Task: estimate the DD-PBE0 on HSE06 geometries result for Be on Al's site next to interstitial H in wurtzite AlN in P63mc (charge -1, spin 1/2, about Cs symmetry, nucleus: N with 4 Al at 1.87 to 1.92 Å and 1 H at 2.14 Å, 2.14 Å from the atom with the most spin) (remark: this charge is never the stable one).
Answer: a<sub>iso</sub>(¹⁴N) 11.0 MHz, ¹⁴N anisotropic hyperfine constant b (A∥ = a + 2b) 2.95 MHz, ¹⁴N nuclear quadrupole coupling constant 0.14 MHz and net unpaired spin inside the atomic Voronoi polyhedron 0.052 electrons